DFT results

1. N2(ads) → 2 N(ads) on Mo(110) with 16.9 preadsorbed Si atoms per nm², 1.12 nm² cell: harmonic transition-state theory on optB88-vdW//rev-vdW-DF2 (remark: the same calculation in rev-vdW-DF2 missed its lab check on clean surfaces' barriers; the barrier may be too high, as the path starts above the reactants' lowest state; a lower path, on which other bonds change too, may exist) decadic logarithm of the forward rate coefficient in s⁻¹ at 200 °C -5.0, decadic logarithm of the forward rate coefficient in s⁻¹ at 300 °C -2.6, decadic logarithm of the forward rate coefficient in s⁻¹ at 400 °C -0.9, log10 of the backward rate constant in site⁻¹ s⁻¹ at 300 °C and unit coverages -13.2, log10 of the reactive sticking coefficient at 300 °C -14.4